Formula & Space group & Case & Theory & Remark & Result \\
\hline
Mo & Im-3m & free-standing 1.12 nm thick (110) film, 5 atomic layers & DFT-r2SCAN & this method missed its lab check on elements' work functions & workfunction ϕ 4.51 eV \\
3C-SiC & F-43m & Cr on Si's site, charge +2, no free-carrier scattering, 1e20 defects/cm³ & PBEsol (partly with r2SCAN force constants) + T-matrix and Boltzmann transport & the same calculation in r2SCAN missed its lab check on dopants that give free carriers; from a small supercell, whose images affect the defect strongly & mode-averaged phonon scattering rate at 2 THz due solely to defect-induced mass disorder 0.059 ns⁻¹; mode-averaged phonon scattering rate at 3 THz due solely to defect-induced mass disorder 0.36 ns⁻¹; mode-averaged phonon scattering rate at 4 THz due solely to defect-induced mass disorder 1.5 ns⁻¹; mode-averaged phonon scattering rate at 6 THz due solely to defect-induced mass disorder 19 ns⁻¹; mode-averaged phonon scattering rate at 8 THz due solely to defect-induced mass disorder 71 ns⁻¹; mode-averaged phonon scattering rate at 12 THz due solely to defect-induced mass disorder 33 ns⁻¹ \\
the reaction HCOO* → CO2* + H* on Rh(111) & - & - & optB88-vdW//rev-vdW-DF2 & not checked against measurements & ΔE$_{rxn}$ (species adsorbed separately) 0.20 eV \\
amorphous In-Zn-O with In:Zn = 1:2 & - & O atom (bonded to 3 In and 1 Zn; 3.39 Å from the defect) at an O vacancy holding two H (charge 0; as two H on metals; the missing O was bonded to 4 In; nearest metals In at 2.3 Å, In at 2.6 Å, In at 2.6 Å, In at 2.8 Å and Zn at 3.0 Å) & DFT-r2SCAN & not checked against measurements; a learned potential made the glass; with the core hole its sign may differ & O 1s binding energy shift without final-state effects, relative to the O average in the defect-free film 0.39 eV; O 1s BE shift (initial state only, same atom, defective minus pristine) 0.10 eV \\
homogeneous gas reaction Zn(CH$_{3}$)$_{2}$ + OH → Zn(CH$_{2}$)(CH$_{3}$) + H$_{2}$O (abstraction route) & - & - & PBE0-D3(BJ)//ωB97X-D3(BJ) & - & heat of reaction ΔH at 298 K -70.5 kJ/mol \\
Sc impurity at the Sigma 11 (113) symmetric tilt boundary about [1$\bar{1}$0] in fcc Cu & - & one solute atom per 0.85 nm² & DFT-PBEsol & the same calculation in r2SCAN missed its lab check & impurity segregation energy from substitutional solution in bulk copper, energetically most favourable site (negative if bound) -0.36 eV \\
nitrogen substituting for oxygen in amorphous gallium zinc oxide with Ga:Zn = 1:2 & - & at an O site originally bonded to Zn at 1.95 Å, Zn at 1.97 Å, Zn at 2.00 Å, Zn at 2.02 Å, Fermi level at the conduction band minimum, against ½N2 and ½O2 & DD-PBE0 & a learned potential made the glass; not checked against measurements, and a related check on crystals missed; a single hole may be bound too weakly; one site in one model & ΔE$_{f}$ (charge 0) 4.44 eV \\
lone zinc adatom on suspended monolayer 1H-MoS$_{2}$ with a molybdenum monovacancy & - & where it lands, in a periodic sheet of 80 atoms & r2SCAN+rVV10 & - & highest occupied level relative to vacuum on the atom side -5.83 eV; LUMO energy relative to the vacuum level on the atom's side -5.55 eV \\
Ni(111): NHNH* → 2 NH* & - & - & rev-vdW-DF2 & not checked against measurements & ΔE$_{rxn}$ (species adsorbed separately) -1.81 eV \\
P on In's site in free-standing monolayer InSe & - & - & DFT-HSE06 & such sites, shapes and spins missed their lab check & total spin magnetisation (q = -2) 0.0 μ_B; d$_{min}$(P–Se) in charge state -2 2.28 Å; Bader charge of the P atom in charge state -2 -0.52 e \\
ReF$_{3}$⁻ formation by electron attachment to gas-phase ReOF$_{3}$ with loss of a neutral oxygen atom & - & - & B2GP-PLYP-D3(BJ)//ωB97X-D3(BJ) & not checked against measurements & thermodynamic threshold energy at 0 K 4.47 eV \\
electron-induced dipolar dissociation of gaseous LaOBr into O⁻ and LaBr⁺ & - & - & B2GP-PLYP-D3(BJ)//ωB97X-D3(BJ) & not checked against measurements & thermodynamic threshold energy at 0 K 11.93 eV \\
gaseous Al(dmae) & - & name: (2-dimethylaminoethoxo)aluminium & ωB97M-V without VV10//ωB97X-D3(BJ) & - & magnitude of the dipole moment 4.94 D \\
RhCl3(a) → RhCl2(a) + Cl(a) on RhAl(110)-Al/Rh & - & - & harmonic transition-state theory on rev-vdW-DF2 & this method missed its lab check on barriers; it probably has a faster way to split & 200 °C forward rate constant, log10(k/s⁻¹) 11.8; 300 °C forward rate constant, log10(k/s⁻¹) 11.9; 400 °C forward rate constant, log10(k/s⁻¹) 12.0; log10 of the site-normalized backward rate constant in s⁻¹ at unit coverages, 300 °C 4.2; log10 of the reactive sticking coefficient at 300 °C 0.0 \\
decomposition of adsorbed CH$_{3}$CO to adsorbed CH$_{3}$ and adsorbed CO on the Ru(0001) surface & - & - & optB88-vdW//rev-vdW-DF2 & the same calculation in rev-vdW-DF2 missed its lab check & forward activation barrier from the adsorbed reactant 0.96 eV \\
tetragonal TlSr$_{2}$CaCu$_{2}$O$_{7}$ & P4/mmm, tetragonal & r2SCAN structure & r2SCAN + Boltzmann transport with a constant mean free path & not checked against measurements & [ρ(B) − ρ(0)]/ρ(0) (orbital, B ⊥ J, mean of three axes, Bλ = 100 T nm) 0.78 %; [ρ(B) − ρ(0)]/ρ(0) (orbital, B ⊥ J, mean of three axes, Bλ = 1000 T nm) 36 %; orbital Δρ$_{∥}$/ρ$_{0}$ averaged over three axes at Bℓ = 100 T·nm 0.21 %; orbital Δρ$_{∥}$/ρ$_{0}$ averaged over three axes at Bℓ = 1000 T·nm 10 % \\
orthorhombic Pca2₁ Hf$_{0.75}$Zr$_{0.25}$O$_{2}$ & - & stress-free, one quasi-random Hf24Zr8O64 cell, uniform polarization reversal through the tetragonal structure & r2SCAN+rVV10 & not checked against measurements & ΔE$_{sw}$ (switching barrier) 73.4 meV per formula unit; half the switched polarization along c 53.8 μC/cm2 \\
Ga (single atom) / free-standing 1L h-BN with divacancy & - & - & HSE06+rVV10 on r2SCAN+rVV10 geometries & the same calculation in r2SCAN+rVV10 missed its lab check & E$_{b}$ at the lowest-energy site, relative to the free atom (positive = bound) 6.85 eV; ΔE$_{min}$ (ref. adatom on pristine sheet) -6.54 eV \\
wurtzite AlN & P6$_{3}$mc, hexagonal & Zn$_\text{i}$ defect, neutral & DFT-r2SCAN & - & Zn self-force constant along the softest principal axis 10.6 eV/Å²; Zn self-force constant in the principal direction of intermediate stiffness 12.2 eV/Å²; largest eigenvalue of the on-site force-constant matrix of Zn 26.9 eV/Å² \\
bare α-Al2O3(0001) & - & C atom (in C2H3O2; bonded to 3 H and C) of reacted acetic acid (split into C2H3O2 (on Al) and H (on O)), coverage 0.73 per nm² & r2SCAN+rVV10 & other products may be lower & length of the C–H bond 1.09 Å; interatomic distance between bonded C atoms 1.50 Å; height z (z = 0 at the top heavy atom of the adsorbate-free surface) 4.4 Å \\
orthorhombic TiSi$_{2}$ & Fddd, orthorhombic & carbon atoms inserted at random interstitial positions, 2.9 per 100 lattice sites & LDA on PBEsol geometries & - & N(E$_{F}$) 0.31 states/(eV atom) \\
CH$_{3}$I(ads) on β-Mo$_{2}$N(001) (Mo/N-term.) & - & - & r2SCAN+rVV10//rev-vdW-DF2 & the same calculation in rev-vdW-DF2 missed its lab check & adsorption energy ΔE$_{ads}$ (exothermic negative) -1.22 eV; ΔE$_{f}$ (vs. CH$_{4}$(g), HI(g), H$_{2}$(g)) -0.48 eV \\
the gas-phase reaction Si(CH3)3(OCH3) + SiH(NH2)3 → SiH(CH3)3 + Si(NH2)3(OCH3) & - & second reactant: a molecular model of a hydride on nitride; surface modeled: silicon nitride & ωB97X-D3(BJ) & - & newly formed Si–H bond distance in product 1 1.49 Å; Mayer's bond order for the new silicon-hydrogen bond in the first-listed product 0.94; charge on Si in the first product from Hirshfeld population analysis 0.36 e; Si-O bond length in the second product (bond formed by the reaction) 1.65 Å; MBO(Si–O) for the new bond in the second product 1.14; Hirshfeld (stockholder) charge on the second product's Si atom 0.49 e \\
neutral Sc atom interacting with a neutral Nb atom in vacuum & - & lowest electronic state found, head-on collision, by centre-of-mass energy & scalar-relativistic PBE0 & not checked against measurements & minimum interatomic separation R$_{min}$ in a collision at 1 eV 1.726 Å; minimum interatomic separation R$_{min}$ in a collision at 3 eV 1.635 Å; minimum interatomic separation R$_{min}$ in a collision at 10 eV 1.478 Å; minimum interatomic separation R$_{min}$ in a collision at 30 eV 1.285 Å; minimum interatomic separation R$_{min}$ in a collision at 100 eV 1.033 Å; minimum interatomic separation R$_{min}$ in a collision at 300 eV 0.806 Å \\